| compound | space group | case | theory | remark | result |
|---|---|---|---|---|---|
| β-Si3N4 | P6_3/m | V_N–P_Si complex, at the N site with 3 Si neighbors (average distance 1.74 Å), spin moment 0 μB in the 0 charge state and 1 μB in the -1 charge state | HSE06 hybrid DFT | one charge is never the lowest (negative U) | ΔQ in the one-dimensional configuration coordinate diagram (0/-1) 1.72 amu^½ Å; maximum atomic displacement between charge states 0 and -1 0.15 Å |
| m-HfO2 | - | V_O–S_O complex, O sites with 3 Hf ligands, mean bond length 2.08 Å, and 3 Hf ligands, mean bond length 2.08 Å, net spin moment 1 μB when the charge is +3 and 0 μB when it is +2, metastable geometry at charge +2 | r2SCAN meta-GGA | it has rearranged away from the named sites; one charge is never the lowest (negative U) | ΔQ in the one-dimensional configuration coordinate diagram (+3/+2) 2.67 amu^½ Å; maximum atomic displacement between charge states +3 and +2 0.22 Å |
| 4H-SiC | - | defect pair of a C-site vacancy and vanadium at the Si position, on the hexagonal site of C and the quasi-cubic site of Si, magnetic moment 1 μB at charge +2 and 2 μB at charge +1, metastable configuration at charge +1 | HISS | - | ΔQ in the one-dimensional configuration coordinate diagram (+2/+1) 0.98 amu^½ Å; maximum atomic displacement between charge states +2 and +1 0.10 Å |
| diamond (C) | - | Zn_C defect, total spin moment of 1 μB in the -1 charge state and 0 μB in the -2 charge state | HSE06 hybrid DFT | - | ΔQ in the one-dimensional configuration coordinate diagram (-1/-2) 0.59 amu^½ Å; maximum atomic displacement between charge states -1 and -2 0.06 Å |
| near-interface Zn_Hf in an a-HfO2/a-InGa3Zn2O8 stack | - | 1.0 Å from interface 1 in a-HfO2, coordinated by 5 O | HSE06 hybrid DFT | one site in one model; a metastable level; involves a charge at which the stack's own anions bond to each other; this method missed its lab check; includes rebonding | ΔQ = (Σ mi ΔR_i²)^½ between charge states 0 and -1 7.5 amu^½ Å |
| rock-salt MgO | - | Fe_Mg defect, total spin moment of 4 μB in the +2 charge state and 5 μB in the +1 charge state | HISS | - | ΔQ in the one-dimensional configuration coordinate diagram (+2/+1) 1.61 amu^½ Å; maximum atomic displacement between charge states +2 and +1 0.16 Å |
| interstitial O near the interface of Al2O3 on GaN(0001) | - | 3.2 Å into the GaN from interface 1, the Ga face, (0001), of GaN against Al2O3, bonded to 4 Ga at charge +2, bonded to 2 Ga + 1 N at charge 0 | HSE06 hybrid DFT | one site in one model; includes a wider rearrangement of the stack; the defect moves or rebonds away from this site; this method missed its lab check; includes rebonding | ΔQ = (Σ mi ΔR_i²)^½ between charge states +2 and 0 13.0 amu^½ Å |
| zinc-blende GaP | - | Mo_Ga defect, total spin moment of 1 μB in the 0 charge state and 0 μB in the -1 charge state | HSE06 hybrid DFT | - | ΔQ in the one-dimensional configuration coordinate diagram (0/-1) 0.95 amu^½ Å; maximum atomic displacement between charge states 0 and -1 0.03 Å |